Calculated properties

MS1 run on NaLiBe₂P₂ (space group P-3m1, #164), (11-20) slab, thickness t = 5.5 Å finished: electron affinity (EA) = 2.99 eV
r2SCAN run on β-barium hexafluorozirconate, (110) slab, thickness t = 6.3 Å finished: γ_surf = 0.37 J/m²
HSE06+D3(BJ) run on AlPSe₃ (space group R3, #146) finished: calculated smallest direct gap = 1.688 eV, orientationally averaged effective hole mass (harmonic average) = 0.534 m_e
v2-sregTM run on CrTaC2 (space group P4/mmm), (110) surface, 6.5 Å film finished: electronic density of states near the Fermi level (within about 0.2 eV) = 0.564 states/eV per atom, spin polarization P close to the Fermi level = 48.82 %, largest atomic spin magnetic moment = 2.005 μ_B
r2SCAN run on Mg₃Ir₂PtIn₃ (space group P-62m, #189) finished: mean atomic volume = 17.7 Å³ per atom
HSE06 run on Nb2Au (space group P4/nmm), (100) surface, 5.0 Å film finished: calculated bandgap = 0.00 eV
HSE06 run on Sc₂Al₃Si₂ (space group C2/m, #12) finished: mean atomic volume = 16.9 Å³ per atom
PET-MAD-S 1.6 (machine-learned potential) run on Pt₃Cu (space group R-3m, #166), (10-10) slab, thickness t = 4.7 Å finished: γ_surf = 1.97 J/m²